Task: estimate the HSE06 on r²SCAN geometries result for an In atom (neighbours O at 2.06, 2.07, 2.12, 2.20 and 2.21 Å; nearest metal Ga at 2.92 Å; 2.49 Å from the defect) at an O vacancy holding two H (charge +1; as two H on metals; the missing O was bonded to 2 In and 1 Ga; nearest metals Ga at 1.7 Å, In at 2.0 Å, In at 2.4 Å, Ga at 3.3 Å and Zn at 3.9 Å) in amorphous InGaZnO4 of low density (4.75 g/cm³) (remark: a learned potential made the glass; the structure isn't a minimum in HSE06; this method's Ga and In couplings were 30 to 70% too small in two measured radicals; the isotropic part lacks core polarization; this form is never the stable one in HSE06).
Answer: isotropic hyperfine constant A<sub>iso</sub> of ¹¹⁵In -120 MHz, principal ¹¹⁵In hyperfine coupling constant of least magnitude -112 MHz, ¹¹⁵In HFCC (intermediate-magnitude principal component) -123 MHz and ¹¹⁵In A-tensor principal value (largest by absolute value) -125 MHz